## bare Mo(110) versus amorphous Si3N4 with 4.3 NH2 and 4.3 NH per nm², initial uptake of bis(ethylbenzene)molybdenum after the inhibitor bis(dimethylamino)dimethylsilane (100 Pa; a layer with a one-molecule gap in each cell wherever it stays), precursor pressure at the surface 10 Pa
transition-state theory on rev-vdW-DF2//r2SCAN+rVV10 (no better than guessing on published processes) results
remark: this method missed its lab check on sticking probabilities; first steps on ideal surfaces, not a film's selectivity; one patch of a glass that a learned potential made; the slab has a lower form; this approach missed its lab check on selectivity; uptake on Mo(110) may be too high; uptake on Si3N4 is rough
log10 of the uptake rate on Mo(110) over that on Si3N4 (150 °C): 19.3
log10 of the uptake rate on Mo(110) over that on Si3N4 (250 °C): 16.9
log10 of the uptake rate on Mo(110) over that on Si3N4 (350 °C): 15.3